| formula | space group | case | measured | functional | result |
|---|---|---|---|---|---|
| Cu₃La₂O₆ | Cmmm | - | - | r2SCAN+U+rVV10 | density 6.71 g/cm³; energy above competing phases 121 meV/atom; states at Fermi level 0.13 per eV per atom |
| Au₈PdRh₆Ru₉ | C2/m | - | - | r2SCAN | density 14.87 g/cm³; energy above competing phases 60 meV/atom; cohesive energy 4.99 eV/atom; states at Fermi level 0.81 per eV per atom |
| Sc2Cr3O12 | Pbcn | - | - | r2SCAN+rVV10 | density 2.72 g/cm³; energy above competing phases -76 meV/atom; cohesive energy 5.60 eV/atom |
| Sc₁₀Cu₄Tl₅Se₄S₁₆ | P2/m | - | - | r2SCAN+rVV10 | density 5.03 g/cm³; energy above competing phases 27 meV/atom; cohesive energy 4.88 eV/atom; states at Fermi level 0.13 per eV per atom |
| Ir₂LiGe | Fm3̄m | - | - | r2SCAN | density 15.10 g/cm³; energy above competing phases -46 meV/atom; cohesive energy 5.34 eV/atom; states at Fermi level 0.21 per eV per atom |
| Hf3Si | P42/n | - | - | r2SCAN | density 11.82 g/cm³; energy above competing phases 39 meV/atom; cohesive energy 6.49 eV/atom; states at Fermi level 0.78 per eV per atom |
| Rb2Zn3Mo6O16 | P-3m1 | - | - | r2SCAN | density 5.65 g/cm³; energy above competing phases 30 meV/atom; cohesive energy 5.15 eV/atom |
| PbHg2Sc3Hf3N5 | P3m1 | - | - | r2SCAN | density 10.56 g/cm³; energy above competing phases 53 meV/atom; states at Fermi level 0.34 per eV per atom |
| Nb2AuB3 | Cmcm | - | - | r2SCAN | density 10.14 g/cm³; energy above competing phases 51 meV/atom; cohesive energy 6.44 eV/atom; states at Fermi level 0.32 per eV per atom |
| AlIrDy₄ | F4̄3m | - | - | r2SCAN | density 9.52 g/cm³; states at Fermi level 0.59 per eV per atom |
| Ca₁₀Sr₄NaB₅N₁₅ | P4/m | - | - | r2SCAN | density 3.17 g/cm³; energy above competing phases 86 meV/atom; cohesive energy 4.88 eV/atom; states at Fermi level 0.11 per eV per atom |
| Dy3YSe6 | R3 | - | - | r2SCAN | density 6.08 g/cm³; energy above competing phases 31 meV/atom |
| ZnCs₂O₂ | Ibam | - | - | r2SCAN+rVV10 | density 5.54 g/cm³; energy above competing phases 24 meV/atom; cohesive energy 3.26 eV/atom |
| Zr₈N₉ | P3̄m1 | - | - | r2SCAN | density 6.84 g/cm³; energy above competing phases 67 meV/atom; cohesive energy 7.04 eV/atom; states at Fermi level 0.23 per eV per atom |
| AlCoAcLaO₆ | R3 | no spin | - | r2SCAN | density 8.13 g/cm³; cohesive energy 6.35 eV/atom |
| NH₄KC₂O₄·H₂O | P1̄ | - | - | r2SCAN+rVV10 | density 1.86 g/cm³; energy above competing phases 49 meV/atom; cohesive energy 4.39 eV/atom |
| V₅NbTl₂O₁₆ | P2₁/m | - | - | r2SCAN | density 4.65 g/cm³; energy above competing phases 23 meV/atom; cohesive energy 5.69 eV/atom |
| Cs₂₀Ag₂Cu₈GeNb₈MoTe₄₀ | C2 | - | - | r2SCAN | density 4.77 g/cm³; energy above competing phases 13 meV/atom; cohesive energy 3.33 eV/atom |
| Tc₂Mo₂Ti₃ | Cmcm | - | - | r2SCAN | density 8.32 g/cm³; energy above competing phases 56 meV/atom; cohesive energy 5.76 eV/atom; states at Fermi level 0.92 per eV per atom |
| AlZn₂CuS₄ | Pc | - | - | r2SCAN | density 3.82 g/cm³; energy above competing phases 6 meV/atom; cohesive energy 3.75 eV/atom |
| InTi₂N MAX phase | - | - | density = 6.54 g/cm³ (hexagonal, X-ray density) | r2SCAN | density 6.52 g/cm³; cohesive energy 5.35 eV/atom; states at Fermi level 0.543 per eV per atom |
| W₆Ti₄O₂₅ | Cmmm | - | - | r2SCAN+U | density 6.23 g/cm³; energy above competing phases 14 meV/atom; states at Fermi level 0.08 per eV per atom |
| Co3Ge5Sb2O20 | Cmm2 | - | - | r2SCAN+U | density 6.34 g/cm³; energy above competing phases 48 meV/atom |
| Rh2Pt6P3 | I41md | - | - | r2SCAN | density 14.82 g/cm³; energy above competing phases 42 meV/atom; cohesive energy 5.48 eV/atom; states at Fermi level 0.32 per eV per atom |